First-principles data

r²SCAN run on amorphous In-Zn oxide (In:Zn = 2:1), In atom (bonded to 5 O; 3.76 Å from the defect) at an O vacancy holding two H (charge +2; as one H on metal and a hydroxyl; the missing O was bonded to 4 In; nearest metals In at 1.9 Å, In at 2.4 Å, In at 2.5 Å, In at 2.9 Å and Zn at 3.5 Å) (remark: such values missed their lab check, which had only other elements; a learned potential made the glass) finished: ¹¹⁵In NMR quadrupolar coupling parameter C_Q = 295 MHz, η (EFG) = 0.46
r²SCAN run on amorphous oxide with a metal composition of In:Ga:Zn = 2:3:1, O atom (bonded to 2 Ga; 3.45 Å from the defect) at an O vacancy with one H 3.9 Å away (charge -1; as H on metal; the missing O was bonded to 1 In, 2 Ga and 1 Zn; the metals nearest to the vacant site are Zn at 1.5 Å, Ga at 1.8 Å, Ga at 2.1 Å, Zn at 2.6 Å and In at 3.6 Å) (remark: such values missed their lab check; a learned potential made the glass; metals trap two of the electrons, and in HSE06 such forms are almost never as stable as charge +1) finished: ¹⁷O quadrupolar coupling constant C_Q = -5.12 MHz, η (EFG) = 0.87
RPBE//rev-vdW-DF2 run on the reaction MoOF4* → MoF4* + O* on Mo(110) precovered with 10.7 O per nm², 1.12 nm² cell (remark: the layer rearranges into a higher form than its reference, and a lower one may exist; an adsorbed state may be short-lived; the layer has a lower arrangement that the search missed; the reactant is unbound in this method, so this means little) finished: forward activation barrier from the adsorbed reactant = 1.04 eV
r2SCAN on HSE06 geometries run on monoclinic ZrO2, gallium atom occupying a zirconium lattice site, charge 0, spin 1/2, about C1 symmetry, nucleus: Zr with 7 O at 2.03 to 2.28 Å, 2.28 Å from the atom with the most spin (remark: a lower, rearranged state exists; the sign means little, as η is near 1) finished: ⁹¹Zr nuclear quadrupole coupling constant (NQCC) = -25.2 MHz
r2SCAN+rVV10 run on hydroxylated m-HfO2(-111) slab with 2.3 singly coordinated and 2.3 bridge-bonded OH groups per nm² of surface, C atom (bonded to H and C, and to Hf of the surface) of intact adsorbed C2H2, coverage 0.76 per nm² (remark: a bond of the surface opens) finished: d_C-H = 1.09 Å, d(C–C) = 1.33 Å, r(C_ads–Hf_surf) = 2.27 Å, vertical distance above the highest heavy atom of the adsorbate-free surface = 0.4 Å
PBEsol run on In-doped antipolar orthorhombic Pbca ZrO2 with 6.25% In on the cation sites and 1.56% charge-compensating O vacancies on the O sites, clamped to the polar phase's (111) plane at +2% biaxial strain, in its own lowest orientation, one quasi-random Zr30In2O63 cell (remark: not checked against measurements) finished: computed bandgap energy (counting any defect levels) = 3.5 eV
DD-RSH-CAM run on alpha-BeO, barium atom occupying a beryllium lattice site (remark: this charge state isn't settled) finished: nearest-neighbour Ba–O distance, charge state +2 = 2.17 Å, Ba displacement from the ideal lattice site, charge state +2 = 0.10 Å, nearest-neighbour Ba–O distance, charge state +1 = 2.18 Å, Ba displacement from the ideal lattice site, charge state +1 = 0.12 Å, nearest-neighbour Ba–O distance, charge state 0 = 2.23 Å, Ba displacement from the ideal lattice site, charge state 0 = 0.11 Å
LC-ωPBE-D3(BJ)/SMD//B3LYP-D4 run on H2O2(aq) + Sc(OH)2(NHScCl2(H2O))(H2O)(aq) → ScCl2(OOH)(H2O)(aq) + Sc(OH)2(NH2)(H2O)(aq), undissociated molecules at 1 mol/L in pure water, no explicit solvent (remark: checked against only a few measurements) finished: Gibbs free energy change for the reaction at 25 °C = -53.2 kJ/mol
r2SCAN with a full core hole run on a-Ga-Zn-O (cation ratio Ga:Zn = 1:1), O atom (neighbours Ga at 1.83 Å (which has 4 O), Zn at 1.94 Å (4 O), Zn at 2.01 Å (5 O); 1.5 Å from the defect) at an O vacancy (charge +2; the missing O was bonded to 4 Zn; nearest metals Zn at 1.8 Å, Zn at 2.1 Å, Zn at 2.4 Å, Zn at 2.5 Å and Ga at 3.0 Å), 1 eV broadening, energy scale calibrated to ZnO's measured peak (remark: not checked against measurements; a learned potential made the glass) finished: O K-edge XAS peak cross-section (1st of 4 peaks) = 0.95 Mb, O K-edge XANES peak height (absolute cross section, 2nd of 4 peaks) = 0.99 Mb, O K-edge XANES intensity at the top of peak 3 of 4 (as a cross section) = 0.49 Mb, O K-edge NEXAFS peak height (absolute cross section, 4th of 4 peaks) = 0.49 Mb
BEEF-vdW on rev-vdW-DF2 geometries run on clean wz-ZnO(10-10) surface, ordered monolayer of the phosphonic acid C6H6F9O3P (R-PO(OH)2 → RPO3H* + H*, R = 1H,1H,2H,2H-perfluorohexyl, H* on a surface anion), 1.99 molecules per nm², 1 per cell (remark: this kind of calculation missed its lab check; such changes were mostly too negative) finished: ΔWF upon coating (vacuum-level offset, band bending not included) = -0.11 eV
DD-PBE0 on HSE06 geometries run on alpha-quartz SiO2, pair made of a sulfur atom occupying an oxygen lattice site and a boron atom occupying a silicon lattice site, charge +2, spin 1/2, about C1 symmetry, nucleus: O with 2 Si at 1.59 to 1.63 Å, 3.81 Å from the atom with the most spin finished: ¹⁷O A_iso = -2.86 MHz, ¹⁷O anisotropic hfi parameter (A∥ − a)/2 = -0.62 MHz, ¹⁷O quadrupole coupling constant = -5.69 MHz, site spin magnetisation (Voronoi-cell integration) = 0.003 electrons
DD-r2SCAN run on 2H-AlN, pair made of a calcium atom occupying an aluminum lattice site and a carbon atom occupying a nitrogen lattice site, in its lowest form at each charge (remark: not checked against measurements) finished: minimum principal component of the elastic dipole tensor, charge state -1, Fermi level at the valence band maximum (positive for expansion) = 9.3 eV, second-largest principal value of the elastic dipole tensor P_ij at q = -1 with the Fermi level at the valence band edge (positive sign for expansion) = 29.4 eV, highest elastic dipole principal value for the defect with charge -1, Fermi level at the top of the valence band (expansion positive) = 29.4 eV